First-principles data

[PBE+D3(BJ)] monoclinic SnPtSe4 [C2/m, No. 12]: mean spacing of the layers = 5.475 Å